vdW-DF3-opt2 run on PbGe2S3 (Ama2) finished: formation energy = -0.39 eV/atom
r²SCAN run on LiGeBr3 (R3c) finished: largest longitudinal piezoelectric stress coefficient = 0.61 C/m², largest longitudinal piezoelectric strain coefficient = 42.1 pC/N, largest longitudinal piezoelectric voltage coefficient = 430.3 mV m/N, largest piezoelectric shear coefficient = 71.5 pC/N, hydrostatic piezoelectric coefficient = 45.0 pC/N, largest coupling of a longitudinal thickness vibration = 24.0 %